rhombohedral Fe$_6$TeSe$_5$ [R3]
functional: PET-OMat-S (machine-learned potential)
remark: doubtful: it relaxed to a cell whose proportions differ from the given one's by over 8%
volume: 16.5 Å³ per atom

cubic Sc$_4$ZnMgSe$_8$ [F-43m]
functional: DFT (PBEsol)
hole mass (harmonic mean over directions): 0.329 m_e